DFT results

Task: estimate the PBEsol result for ScAu4 in I4/m, #87 (uniaxially strained by +1.6% along [110]).
Answer: theoretical band gap 0.0 eV